r²SCAN on HSE06 geometries gives F on O's site next to Li on Ga's site in beta-Ga2O3 (C2/m) (charge +1, spin 1, on the Ga site with 4 O at a mean 1.84 Å and the O site with 3 Ga at a mean 1.91 Å, about Cs symmetry, nucleus: Ga with 4 O at 1.83 to 1.86 Å, 3.31 Å from the atom with the most spin, mean of 2 alike) (remark: the isotropic part lacks core polarization; in a test radical the isotropic part was over 25% off the all-electron value) an isotropic ⁶⁹Ga hyperfine coupling a of -11.8 MHz and an axial ⁶⁹Ga hyperfine coupling b (A∥ = a + 2b) of 0.33 MHz.
hybrid DFT (HSE06) gives the Fe-N pair (Fe_Ga–N_i) in wurtzite gallium mononitride (charge +1, spin 5/2, about C1 symmetry, nucleus: Ga with 4 N at 1.93 to 1.96 Å, 3.17 Å from the atom with the most spin) (remark: a state with opposed spins is lower; not HSE06's ground state; the isotropic part lacks core polarization) an isotropic ⁶⁹Ga hyperfine coupling a of 6.21 MHz and an axial ⁶⁹Ga hyperfine coupling b (A∥ = a + 2b) of 0.96 MHz.